1. ZrTe (zirconium monotelluride) [P-6m2]: LDA calculated bandgap 0.0 eV
2. rock-salt TaC [Fm-3m], (110) surface, 11.1 Å film: vdW-DF-cx calculated bandgap 0.0 eV
3. Sb2Te3 (antimony(III) telluride) [R-3m], free-standing 2D crystal, 3 ML: r2SCAN calculated bandgap 0.3 eV; vs experiment: bulk Sb2Te3 (tetradymite, R-3m): band gap = 0.3 eV (298 K)
4. ordered Si0.5Ge0.5O2 [C222_1]: PBEsol calculated bandgap 4.3 eV
5. BP, (110) film, about 10 Å thick, with N for the outermost P: PBEsol calculated bandgap 0.6 eV
6. Tl2Ga2SeTe2S [Pm]: PBEsol calculated bandgap 0.2 eV
7. L11 NiCu [R-3m], (10-10) surface, 3.6 Å film: PBEsol calculated bandgap 0.0 eV
8. TiSi (titanium monosilicide), thin film exposing the (100) face, with a thickness of about 13 Å: PBE calculated bandgap 0.0 eV